First-principles data

r2SCAN predicts that ordered Ga0.5Al1.5O3 in Ia-3 has a net magnetic moment of 0.0 μB/atom.
PBEsol gives Ti4MoB2HTe in I4/mcm a shear modulus of 129 GPa and a Young's modulus of 314 GPa.